Simulation summary

Formula & System & Theory & Remark & Result \\
\hline
amorphous InGaZnO$_{4}$ cooled from the melt at 270 K/ps & Ga atom (bonded to 6 O at 1.88 to 2.34 Å), defect-free, melt-quenched sample 4 & DFT (r2SCAN) & such values missed their lab check; a learned potential made the glass; the sign means little, as η is near 1 & ⁷¹Ga NMR quadrupolar coupling parameter C_Q 24.5 MHz; asymmetry parameter η of the electric field gradient tensor 0.96 \\
amorphous form of Ga$_{2}$O$_{3}$ & Ga atom (bonded to 6 O; 3.67 Å from the defect) at interstitial H (charge -1; as H on metal; nearest metals Ga at 1.6 Å, Ga at 2.5 Å, Ga at 2.6 Å, Ga at 2.8 Å and Ga at 3.7 Å) & LAK on r²SCAN geometries & such values missed their lab check; a learned potential made the glass; usually not the lowest form at this charge; includes a lasting rearrangement of the glass & ⁷¹Ga NMR quadrupolar coupling parameter C_Q -22.3 MHz \\
amorphous In-Ga-Zn-O (In:Ga:Zn = 1:2:1) & Ga atom (bonded to 4 O; to 5 O without the defect; 3.65 Å from the defect) at interstitial H (charge -1; as a hydroxyl; nearest metals Ga at 2.4 Å, In at 2.5 Å, Ga at 2.8 Å, Ga at 2.9 Å and In at 3.0 Å) & LAK on r²SCAN geometries & such values missed their lab check; a learned potential made the glass; it may ionize in a larger cell; metals trap two of the electrons, and in HSE06 such forms are almost never as stable as charge +1; includes a lasting rearrangement of the glass & ⁷¹Ga NMR quadrupolar coupling parameter C_Q -20.1 MHz \\
amorphous In-Ga-Zn oxide (In:Ga:Zn = 2:2:1) & Ga atom (bonded to 4 O; 3.79 Å from the defect) at interstitial H (charge +1; as a hydroxyl; nearest metals Zn at 2.4 Å, Zn at 2.4 Å, In at 2.7 Å, In at 3.4 Å and Ga at 3.5 Å) & HSE06 on r²SCAN geometries & such values missed their lab check; a learned potential made the glass & ⁷¹Ga NMR quadrupolar coupling parameter C_Q -20.5 MHz \\
amorphous In-Ga-Zn-O (In:Ga:Zn = 1:3:2) & Ga atom (bonded to 4 O; 3.87 Å from the defect) at an O vacancy (charge 0; the missing O was bonded to 1 In, 1 Ga and 1 Zn; nearest metals Zn at 1.7 Å, In at 2.0 Å, Ga at 2.6 Å, Zn at 3.2 Å and Ga at 3.6 Å) & LAK on r²SCAN geometries & such values missed their lab check; a learned potential made the glass; the sign means little, as η is near 1 & ⁷¹Ga NMR quadrupolar coupling parameter C_Q 8.8 MHz \\